Calculated properties

Calculations on the removal of one surface atom as GaF3(g) on GaN(10-10), with one OH on each top Ga and one H on each top N, after adsorbing 6.1 HF per nm² (0.99 nm² cell) with rev-vdW-DF2//r2SCAN+rVV10 (remark: not checked against measurements; a rebuilt layer, which a real surface needn't reach; an upper bound) yield a removal energy (at the easiest site found, with any ligands taken from the surface) of 5.60 eV.
With RPBE//r2SCAN+rVV10, we obtain for the removal of one surface atom as CO2(g) on diamond(100)-(2×1), with one H on each dimer atom, after adsorbing 15.8 O per nm² (surface unit cell of 1.01 nm²) (remark: not checked against measurements; an upper bound) a removal energy (at the easiest site found, with any ligands taken from the surface) of 1.12 eV.
With r2SCAN+rVV10, we obtain for the removal of one surface atom as AuI(g) on initially bare Au(100), after adsorbing 11.9 I per nm² (1.34 nm² cell) (remark: not checked against measurements; a lower structure may exist; a rebuilt layer, which a real surface needn't reach; an upper bound) a removal energy (at the easiest site found, with any ligands taken from the surface) of 2.73 eV.
Calculations on the removal of one surface atom as Ga(g) on initially bare GaAs(110), after adsorbing 2.2 O per nm² (1.35 nm² cell) with rev-vdW-DF2//r2SCAN+rVV10 (remark: not checked against measurements; a rebuilt layer, which a real surface needn't reach; an upper bound) yield a removal energy (at the easiest site found, with any ligands taken from the surface) of 5.80 eV.